r2SCAN gives CsS₂IO₈ (C2/m, no. 12) a 5p-projected electron count per Cs site in the occupied bands of 6.0, a DOS-weighted average of E − E_VBM over occupied Cs 5p states of -5.45 eV, a 3p-projected electron count per S site in the occupied bands of 1.2, a DOS-weighted average of E − E_VBM over occupied S 3p states of -6.08 eV, a 5p-projected electron count per I site in the occupied bands of 3.3 and a DOS-weighted average of E − E_VBM over occupied I 5p states of -3.08 eV.

r²SCAN+U gives SrFe3Cr9O19 (P63/mmc) a 3d-projected electron count per Fe site in the occupied bands of 5.7, a DOS-weighted average of E − E_VBM over occupied Fe 3d states of -6.81 eV, a 3d-projected electron count per Cr site in the occupied bands of 4.1, a DOS-weighted average of E − E_VBM over occupied Cr 3d states of -2.99 eV, a 2p-projected electron count per O site in the occupied bands of 5.1 and a DOS-weighted average of E − E_VBM over occupied O 2p states of -4.40 eV.

r2SCAN gives Rb₆IF₁₂ (R3̄, no. 148) a 4p-projected electron count per Rb site in the occupied bands of 6.0, a DOS-weighted average of E − E_VBM over occupied Rb 4p states of -7.34 eV, a 5p-projected electron count per I site in the occupied bands of 1.7, a DOS-weighted average of E − E_VBM over occupied I 5p states of -7.05 eV, a 2p-projected electron count per F site in the occupied bands of 5.6 and a DOS-weighted average of E − E_VBM over occupied F 2p states of -2.04 eV.

r2SCAN predicts that BaRh₃GeB (Cmcm, no. 63) has a 4p-projected electron count per Ge site in the occupied bands of 2.8, a normalized first moment of the occupied Ge 4p projected density of states about E_F of -3.09 eV, a 2p-projected electron count per B site in the occupied bands of 2.3 and a normalized first moment of the occupied B 2p projected density of states about E_F of -4.18 eV.

r2SCAN predicts that La₃Au₂Zn₄ (C2/m, no. 12) has a 5d-projected electron count per La site in the occupied bands of 2.6, a normalized first moment of the occupied La 5d projected density of states about E_F of -2.18 eV, a 4f-projected electron count per La site in the occupied bands of 0.2, a normalized first moment of the occupied La 4f projected density of states about E_F of -1.55 eV, a 5d-projected electron count per Au site in the occupied bands of 9.6 and a normalized first moment of the occupied Au 5d projected density of states about E_F of -4.94 eV.

r²SCAN+rVV10 predicts that C₁₈H₁₁BF₂N₂O₂ (P2₁, no. 4) has a 2p-projected electron count per C site in the occupied bands of 2.7, a DOS-weighted average of E − E_VBM over occupied C 2p states of -5.08 eV, a 1s-projected electron count per H site in the occupied bands of 0.7, a DOS-weighted average of E − E_VBM over occupied H 1s states of -6.23 eV, a 2p-projected electron count per B site in the occupied bands of 1.0 and a DOS-weighted average of E − E_VBM over occupied B 2p states of -7.44 eV.

r2SCAN predicts that Cs2CuAl3F12 (R-3m) has a 5p-projected electron count per Cs site in the occupied bands of 5.9, a DOS-weighted average of E − E_VBM over occupied Cs 5p states of -9.86 eV, a 3d-projected electron count per Cu site in the occupied bands of 10, a DOS-weighted average of E − E_VBM over occupied Cu 3d states of -0.30 eV, a 3p-projected electron count per Al site in the occupied bands of 0.5 and a DOS-weighted average of E − E_VBM over occupied Al 3p states of -9.34 eV.

r²SCAN+U+rVV10 predicts that LiMn₅Br₁₂ (C2/m, no. 12) has a 3d-projected electron count per Mn site in the occupied bands of 5.2, a normalized first moment of the occupied Mn 3d projected density of states about E_F of -3.48 eV, a 4p-projected electron count per Br site in the occupied bands of 5.5 and a normalized first moment of the occupied Br 4p projected density of states about E_F of -2.27 eV.

r²SCAN+rVV10 gives Ba₂GeBiAs (P2₁/m, no. 11) a 5p-projected electron count per Ba site in the occupied bands of 6.0, a normalized first moment of the occupied Ba 5p projected density of states about E_F of -13.81 eV, a 4s-projected electron count per Ge site in the occupied bands of 1.6, a normalized first moment of the occupied Ge 4s projected density of states about E_F of -8.40 eV, a 4p-projected electron count per Ge site in the occupied bands of 2.9 and a 6s-projected electron count per Bi site in the occupied bands of 1.8.

r2SCAN predicts that Fr2PtH6 (Fm-3m) has a 5d-projected electron count per Pt site in the occupied bands of 8.8, a DOS-weighted average of E − E_VBM over occupied Pt 5d states of -1.73 eV, a 1s-projected electron count per H site in the occupied bands of 1.3 and a DOS-weighted average of E − E_VBM over occupied H 1s states of -1.39 eV.

r2SCAN gives VMoRu (P4/nmm) a 3d-projected electron count per V site in the occupied bands of 3.8, a normalized first moment of the occupied V 3d projected density of states about E_F of -2.48 eV, a 4d-projected electron count per Mo site in the occupied bands of 5.2, a normalized first moment of the occupied Mo 4d projected density of states about E_F of -2.74 eV, a 4d-projected electron count per Ru site in the occupied bands of 7.3 and a normalized first moment of the occupied Ru 4d projected density of states about E_F of -3.04 eV.

r2SCAN predicts that V₄ZnGa₃ (Pmna, no. 53) has a 3d-projected electron count per V site in the occupied bands of 4.0, a normalized first moment of the occupied V 3d projected density of states about E_F of -1.69 eV, a 3d-projected electron count per Zn site in the occupied bands of 9.9, a normalized first moment of the occupied Zn 3d projected density of states about E_F of -7.67 eV, a 4s-projected electron count per Ga site in the occupied bands of 1.1 and a normalized first moment of the occupied Ga 4s projected density of states about E_F of -7.29 eV.

r2SCAN predicts that CsSn (I4₁/acd, no. 142) has a 5p-projected electron count per Cs site in the occupied bands of 6.0, a DOS-weighted average of E − E_VBM over occupied Cs 5p states of -9.95 eV, a 5s-projected electron count per Sn site in the occupied bands of 1.6, a DOS-weighted average of E − E_VBM over occupied Sn 5s states of -6.03 eV, a 5p-projected electron count per Sn site in the occupied bands of 3.0 and a DOS-weighted average of E − E_VBM over occupied Sn 5p states of -1.23 eV.

r2SCAN gives Ti5NbIn2 (I4/mmm) a 3d-projected electron count per Ti site in the occupied bands of 2.9, a normalized first moment of the occupied Ti 3d projected density of states about E_F of -1.19 eV, a 4d-projected electron count per Nb site in the occupied bands of 4.5, a normalized first moment of the occupied Nb 4d projected density of states about E_F of -1.36 eV, a 5s-projected electron count per In site in the occupied bands of 1.2 and a normalized first moment of the occupied In 5s projected density of states about E_F of -5.97 eV.

r2SCAN gives Li₂InSn (Pmmn, no. 59) a 5p-projected electron count per Sn site in the occupied bands of 3.1 and a normalized first moment of the occupied Sn 5p projected density of states about E_F of -2.54 eV.

r2SCAN predicts that Ga₃Ge (I4/mmm, no. 139) has a 4p-projected electron count per Ge site in the occupied bands of 2.4 and a normalized first moment of the occupied Ge 4p projected density of states about E_F of -3.69 eV.

r2SCAN gives VWB2 (Amm2) a 3d-projected electron count per V site in the occupied bands of 3.9, a normalized first moment of the occupied V 3d projected density of states about E_F of -2.91 eV, a 5d-projected electron count per W site in the occupied bands of 4.9, a normalized first moment of the occupied W 5d projected density of states about E_F of -4.09 eV, a 2p-projected electron count per B site in the occupied bands of 2.6 and a normalized first moment of the occupied B 2p projected density of states about E_F of -5.50 eV.

r²SCAN+U gives Ca2NbVO6 (P21/c) a 4d-projected electron count per Nb site in the occupied bands of 2.6, a DOS-weighted average of E − E_VBM over occupied Nb 4d states of -5.47 eV, a 3d-projected electron count per V site in the occupied bands of 3.1, a DOS-weighted average of E − E_VBM over occupied V 3d states of -2.43 eV, a 2p-projected electron count per O site in the occupied bands of 5.1 and a DOS-weighted average of E − E_VBM over occupied O 2p states of -3.98 eV.

r²SCAN+rVV10 gives Ag2CuI3 (Cmc21) a 4d-projected electron count per Ag site in the occupied bands of 9.9, a DOS-weighted average of E − E_VBM over occupied Ag 4d states of -3.63 eV, a 3d-projected electron count per Cu site in the occupied bands of 9.9, a DOS-weighted average of E − E_VBM over occupied Cu 3d states of -1.34 eV, a 5p-projected electron count per I site in the occupied bands of 5.4 and a DOS-weighted average of E − E_VBM over occupied I 5p states of -3.36 eV.

r2SCAN predicts that Co₃RuIr₁₂ (P4/mmm, no. 123) has a 3d-projected electron count per Co site in the occupied bands of 7.6, a normalized first moment of the occupied Co 3d projected density of states about E_F of -2.86 eV, a 4d-projected electron count per Ru site in the occupied bands of 7.2, a normalized first moment of the occupied Ru 4d projected density of states about E_F of -3.56 eV, a 5d-projected electron count per Ir site in the occupied bands of 7.9 and a normalized first moment of the occupied Ir 5d projected density of states about E_F of -3.74 eV.

r2SCAN predicts that La2PdPt3In2 (P3m1) has a 5d-projected electron count per Pt site in the occupied bands of 9.0, a normalized first moment of the occupied Pt 5d projected density of states about E_F of -3.18 eV, a 5s-projected electron count per In site in the occupied bands of 1.2, a normalized first moment of the occupied In 5s projected density of states about E_F of -6.17 eV, a 5p-projected electron count per In site in the occupied bands of 2.0 and a normalized first moment of the occupied In 5p projected density of states about E_F of -3.22 eV.

r2SCAN gives Mg4Ag15In (P4/mmm) a 4d-projected electron count per Ag site in the occupied bands of 9.9, a normalized first moment of the occupied Ag 4d projected density of states about E_F of -5.10 eV, a 5s-projected electron count per In site in the occupied bands of 1.5, a normalized first moment of the occupied In 5s projected density of states about E_F of -5.89 eV, a 5p-projected electron count per In site in the occupied bands of 2.7 and a normalized first moment of the occupied In 5p projected density of states about E_F of -3.27 eV.

r2SCAN gives Ba(AsF₆)(BF₄) (Pnma, no. 62) a 4p-projected electron count per As site in the occupied bands of 0.9, a DOS-weighted average of E − E_VBM over occupied As 4p states of -4.77 eV, a 2p-projected electron count per F site in the occupied bands of 5.6 and a DOS-weighted average of E − E_VBM over occupied F 2p states of -1.86 eV.

r2SCAN gives La2YTaO7 (Cmcm) a 5d-projected electron count per Ta site in the occupied bands of 2.3, a DOS-weighted average of E − E_VBM over occupied Ta 5d states of -3.76 eV, a 2p-projected electron count per O site in the occupied bands of 4.8 and a DOS-weighted average of E − E_VBM over occupied O 2p states of -2.01 eV.

r2SCAN gives SnP₃O₉ (P6̄c2, no. 188) a 2p-projected electron count per O site in the occupied bands of 4.7 and a DOS-weighted average of E − E_VBM over occupied O 2p states of -5.98 eV.

r2SCAN gives NdP₃O₉ (neodymium metaphosphate) (C222₁, no. 20) a 5d-projected electron count per Nd site in the occupied bands of 1.1, a DOS-weighted average of E − E_VBM over occupied Nd 5d states of -3.69 eV, a 3p-projected electron count per P site in the occupied bands of 1.1, a DOS-weighted average of E − E_VBM over occupied P 3p states of -5.87 eV, a 2p-projected electron count per O site in the occupied bands of 5.0 and a DOS-weighted average of E − E_VBM over occupied O 2p states of -2.98 eV.

r²SCAN+rVV10 predicts that AgAuSe4 (P21/m) has a 4d-projected electron count per Ag site in the occupied bands of 9.8, a normalized first moment of the occupied Ag 4d projected density of states about E_F of -4.06 eV, a 5d-projected electron count per Au site in the occupied bands of 9.3, a normalized first moment of the occupied Au 5d projected density of states about E_F of -5.06 eV, a 4p-projected electron count per Se site in the occupied bands of 4.3 and a normalized first moment of the occupied Se 4p projected density of states about E_F of -3.71 eV.

r2SCAN predicts that NbPtB (Cmcm, no. 63) has a 4d-projected electron count per Nb site in the occupied bands of 4.1, a normalized first moment of the occupied Nb 4d projected density of states about E_F of -3.48 eV, a 5d-projected electron count per Pt site in the occupied bands of 8.9, a normalized first moment of the occupied Pt 5d projected density of states about E_F of -3.75 eV, a 2p-projected electron count per B site in the occupied bands of 2.5 and a normalized first moment of the occupied B 2p projected density of states about E_F of -4.93 eV.

r2SCAN gives Y₃Co₄Ga₂ (C2/m, no. 12) a 4d-projected electron count per Y site in the occupied bands of 2.1, a normalized first moment of the occupied Y 4d projected density of states about E_F of -2.18 eV, a 3d-projected electron count per Co site in the occupied bands of 7.8, a normalized first moment of the occupied Co 3d projected density of states about E_F of -2.40 eV, a 4s-projected electron count per Ga site in the occupied bands of 1.2 and a normalized first moment of the occupied Ga 4s projected density of states about E_F of -7.19 eV.

r2SCAN gives Ba₂Ca₃Zn₂ (Cmmm, no. 65) a 5p-projected electron count per Ba site in the occupied bands of 6.0, a normalized first moment of the occupied Ba 5p projected density of states about E_F of -14.45 eV, a 3d-projected electron count per Zn site in the occupied bands of 10 and a normalized first moment of the occupied Zn 3d projected density of states about E_F of -7.11 eV.

r2SCAN gives Sc13Ga2 (P-1) a 3d-projected electron count per Sc site in the occupied bands of 1.8, a normalized first moment of the occupied Sc 3d projected density of states about E_F of -0.89 eV, a 4s-projected electron count per Ga site in the occupied bands of 1.3, a normalized first moment of the occupied Ga 4s projected density of states about E_F of -6.45 eV, a 4p-projected electron count per Ga site in the occupied bands of 2.9 and a normalized first moment of the occupied Ga 4p projected density of states about E_F of -1.99 eV.

r²SCAN+rVV10 gives RbTlSe₂ (I4/mcm, no. 140) a 4p-projected electron count per Rb site in the occupied bands of 6.0, a DOS-weighted average of E − E_VBM over occupied Rb 4p states of -10.35 eV, a 6s-projected electron count per Tl site in the occupied bands of 1.2, a DOS-weighted average of E − E_VBM over occupied Tl 6s states of -5.79 eV, a 6p-projected electron count per Tl site in the occupied bands of 1.5 and a 4p-projected electron count per Se site in the occupied bands of 4.7.